[DFT (r2SCAN)] amorphous phase of InGaZnO4 (3 K/ps quench), Ga atom (bonded to 4 O; 2.94 Å from the defect) at an O vacancy holding one H (charge +1; as H on metal; the missing O was bonded to 1 Ga and 2 Zn; nearest metals Ga at 1.5 Å, Zn at 2.0 Å, Zn at 2.6 Å, Ga at 2.9 Å and Ga at 2.9 Å) (remark: such values missed their lab check; a learned potential made the glass; includes a lasting rearrangement of the glass): ⁷¹Ga quadrupole coupling constant (C_Q) = 19.7 MHz, EFG asymmetry parameter η = 0.82